[SevenNet-l3i5 (machine-learned potential)] KCdCrBr₆ (P312), -0.5% biaxial strain in the (0001) plane: E_strained − E_unstrained = 0.196 meV per atom, mean in-plane stress σ_∥ (positive = tensile) = -0.183 GPa
[HSE06] Nb₂V₃Mo (R3̄m), -3% biaxial strain in the (0001) plane: E_strained − E_unstrained = 28.89 meV per atom, mean in-plane stress σ_∥ (positive = tensile) = -10.19 GPa
[optB86b-vdW] WO₃ (P4/nmm), +2.25% shear strain between [001] and [100]: E_strained − E_unstrained = 1.323 meV per atom, shear stress σ_s = 1.325 GPa
[PBEsol] Ga₄Al₂As₃Sb₃ (P3m1), +3% biaxial strain in the (0001) plane, other dimensions held: E_strained − E_unstrained = 18.94 meV per atom, mean in-plane stress σ_∥ (positive = tensile) = 3.755 GPa
[rVV10] Zr₂TiS₂Se₄ (P3m1), +2% biaxial strain in the (0001) plane, other dimensions held: E_strained − E_unstrained = 7.460 meV per atom, mean in-plane stress σ_∥ (positive = tensile) = 2.467 GPa
[PET-OMat-S (machine-learned potential)] Au₃Cd (I4/mmm), +2% uniaxial strain along [110], other dimensions held: E_strained − E_unstrained = 2.937 meV per atom, longitudinal stress in uniaxial tension (+) or compression (−) = 2.406 GPa
[r²SCAN] Ruddlesden-Popper Ba₄Zr₃S₁₀ (I4/mmm), +3% uniaxial strain along [110], other dimensions held: E_strained − E_unstrained = 8.127 meV per atom, longitudinal stress in uniaxial tension (+) or compression (−) = 3.178 GPa
[GFN1-xTB (tight binding)] rock-salt InP (Fm3̄m), -1% biaxial strain in the (001) plane: E_strained − E_unstrained = 3.430 meV per atom, mean in-plane stress σ_∥ (positive = tensile) = -2.957 GPa